Calculated properties

With r2SCAN, for the best-conducting or the mean polarisation, we obtain for Ti$_{2}$Ge (P6$_{3}$/mmc) (remark: above a zero of ε1 at 1.68 eV that is too damped to count) a lowest plasmon excitation energy (polarization-averaged or polarized along the best-conducting direction) of 18.76 eV.
Calculations on HoAu$_{3}$Al$_{7}$ (R$\bar{3}$c) with r2SCAN, for the best-conducting or the mean polarisation (remark: above a zero of ε1 at 0.74 eV that is too damped to count) yield a lowest plasmon excitation energy (polarization-averaged or polarized along the best-conducting direction) of 15.61 eV.